formula; case; functional; H–I distance (bond formed in the reaction) [angstrom]; Mayer bond order of the new H–I bond made by the reaction
the transition state of the gas-phase protolysis MoO2I2 + N2H4 → MoO2(NH2NH)I + HI; singlet path, step 1 of 2; ωB97X-D3(BJ); 2.29; 0.29